{"compound": "the reaction Ru(acac)3* → Ru(acac)2* + acac* on Al-terminated RuAl(100) precovered with 14.9 Al per nm²", "system": "1.61 nm² cell, acac: acetylacetonate", "method": "rev-vdW-DF2", "remark": "this method missed its lab check on clean surfaces' barriers; the layer is metastable; the clean surface's value is doubtful; it binds differently on the clean surface", "energy of the transition state less that on the clean surface, both relative to the gas [eV]": -0.59}
{"compound": "gaseous GeMeI2", "system": "name: diiodo(methyl)germanium", "method": "G0W0@ωB97X-D3(BJ)//ωB97X-D3(BJ)", "remark": "not checked against measurements", "binding energy of occupied level 13 (counted from the highest, with levels of like energy grouped) [eV]": 16.5, "binding energy of occupied level 14 (counted from the highest, with levels of like energy grouped) [eV]": 20.9, "binding energy of occupied level 15 (counted from the highest, with levels of like energy grouped) [eV]": 21.7, "binding energy of occupied level 16 (counted from the highest, with levels of like energy grouped) [eV]": 23.0}
{"compound": "a single Ta adatom on bare InP(110)", "method": "r2SCAN+rVV10", "remark": "this method missed its lab check on barriers; a lower site may have been missed; the adatom is metastable, as it's lower once it enters or rearranges the surface; it may sink or react before it hops; it lies within the top layers, so is no ordinary adatom", "hopping diffusion barrier in the easiest direction [eV]": 1.756}
{"compound": "Si-substituted GaP (F-43m, 1.56% Si occupancy on the P site, 3.9×10²⁰ cm⁻³)", "system": "ordered neutral dopants, r2SCAN lattice parameters of the pristine host, site symmetry -43m", "method": "r2SCAN", "remark": "not checked against measurements", "mean nearest-neighbor distance of Si [Å]": 2.357, "displacement of Si from the lattice site [Å]": 0.00, "mean nearest-neighbor distance of the replaced atom in the undoped host [Å]": 2.361}